Computed values

| crystal | space group | system | functional | remark | result |
|---|---|---|---|---|---|
| Na6LiCuS4 | C2/m | - | PBEsol | - | mean distance d<sub>avg</sub> of the 2 nearest atoms from the Cu site 2.140 Å |
| monoclinic Tl<sub>2</sub>CO<sub>3</sub> (thallium carbonate) | C2/m, #12 | under biaxial strain of +4.5% in the (010) plane | SevenNet-0 (machine-learned potential) | doubtful: it relaxed to a cell whose proportions differ from the given one's by over 8% | average volume per atom 19.7 Å3/atom |
| monoclinic GeHfO<sub>4</sub> | P2<sub>1</sub>, #4 | - | PBE | - | heat of formation -2.43 eV atom⁻¹ |
| tetragonal ordered W<sub>0.5</sub>Mo<sub>0.5</sub>O<sub>3</sub> | P4/mmm, #123 | - | PBE | without LO-TO splitting | ω<sub>max</sub>(Γ) 899 cm-1 |